NbRh2Zn (#139), neutral Nb-on-Zn antisite, 32 atoms per supercell by r2SCAN+SOC -> DOS within ~0.4 eV of EF 0.433 states/eV per atom
BaSc2HfO6 (Pmc21), neutral Sc vacancy, 40-atom cell by rMS-RPBEl -> net spin magnetic moment per cell 3 μB, largest atomic spin magnetic moment 0.662 μB
manganese pyroantimonate (Mn2Sb2O7) (#227), neutral vacant Mn site, 44 atoms per supercell by PBEsol (remark: not the ground state) -> DOS within ~0.4 eV of EF 0.138 states/eV per atom, spin polarization around the Fermi energy 93.83 %, net spin magnetic moment per cell 32.97 μB, largest atomic spin magnetic moment 4.494 μB
BiSb3Te6 (#6) by r2SCAN+D3(BJ) -> volume 33.7 Å3/atom
CsThS2F (P21/m), (100) surface, 7.9 Å film by r2SCAN -> electron affinity χ 1.94 eV
ScHfAg4 (#123), neutral vacant Sc site, supercell size: 24 atoms, reference: pure elements by r2SCAN+rVV10 (remark: doubtful: it includes the strain energy of another functional's geometry) -> energy of formation 2.81 eV
Ti2Se (#12), (1 0 0) surface, film thickness 6.9 Å by mBEEF -> DOS within ~0.2 eV of EF 1.193 states/eV per atom
TiSn2S2SeTe3 (#1) by r2SCAN+D3(BJ) -> DOS within ~0.4 eV of EF 0.407 states/eV per atom, ΔH_mix relative to Ti3S2SeTe3 (R3) and Sn3S2SeTe3 (R3) 30.95 meV atom⁻¹
Lu2FeS4 (Fd-3m), Br substituting for S, 1 in 16 by OFR2 (remark: doubtful: it includes the strain energy of another functional's geometry) -> ΔE_sub -0.10 eV
W3MoS4Se2Te2 (#156), P substitutional on S (site 4 of 4), on 1 of 16 sublattice sites by SevenNet-0+D3(BJ) (machine-learned potential) -> ΔE_sub 0.95 eV
Ag2Ti2HfS6 (#162), Mg substitutional on Ti, with 25% magnesium by TM -> DOS within ~0.4 eV of EF 0.445 states/eV per atom
Li2CaHfF8 (#82), neutral vacant F site (next to 1 Li), 24 atoms per supercell by PBEsol -> net spin magnetic moment per cell 1 μB, largest atomic spin magnetic moment 0.138 μB
Mo3S5Te, sheet by HSEsol -> theoretical max. energy gap near EF 2.096 eV, theoretical highest occupied to lowest unoccupied eigenvalue gap 2.096 eV
wolframite nickel(II) tungstate, Ru substitutional on Ni, on 1 of 4 sublattice sites by HSE06 (remark: not the ground state) -> a-axis lattice constant 4.609 Å, lattice parameter b 5.701 Å, length of lattice vector c 4.916 Å, doped-site bond distance d_avg, averaged over the 6 nearest neighbours 2.075 Å, ΔV_atom/V_atom 0.623 %
Ag4Ni5 (C2/m) by PET-OMat-S (machine-learned potential) -> Debye characteristic temperature from elastic data 266.4 K
TiNbMoCo (#44), (1 0 0) surface, film thickness 11.1 Å by r2SCAN -> DOS within ~0.2 eV of EF 1.101 states/eV per atom
Eu2CN2Cl2 (#12) by HSE06 -> largest atomic spin magnetic moment 6.865 μB
In5Al2As7 (P1) by r2SCAN -> a-axis lattice constant 4.227 Å, lattice parameter b 7.319 Å, length of lattice vector c 12.69 Å
SrCa2Te3 (#71), (0 1 0) surface, film thickness 16.1 Å by LDA (remark: doubtful: it includes the strain energy of another functional's geometry) -> γ_surf 0.40 J m⁻²
niobium monoxide (NbO) (#221), As substitutional on Nb, on 1 of 12 sublattice sites by PET-OMat-S (machine-learned potential) -> ΔE_sub 2.66 eV
eulytine-type BGO, Se substitutional on Bi, on 1 of 8 sublattice sites by r2SCAN -> a-axis lattice constant 10.56 Å, doped-site bond distance d_avg, averaged over the 3 nearest neighbours 1.828 Å, ΔV_atom/V_atom 0.516 %
Nb3ReSe8, sheet by PBEsol -> DOS within ~0.4 eV of EF 0.447 states/eV per atom, spin polarization around the Fermi energy 0.41 %, largest atomic spin magnetic moment 0.034 μB
Ta4VPd (#38) by r2SCAN -> volume 16.7 Å3/atom
zirconium monosulfide (ZrS) (#129), N substitutional on S, on 1 of 16 sublattice sites by r2SCAN (remark: doubtful) -> ΔE_sub 0.53 eV